Formula  System  Theory  Remark  Quadrupole coupling C_Q of ¹⁷O [MHz]
amorphous InGaZnO4  O atom (bonded to 2 Ga and 1 Zn at 1.85 to 2.11 Å), defect-free, quenched sample 3  LAK on r²SCAN geometries  such values missed their lab check; a learned potential made the glass  4.68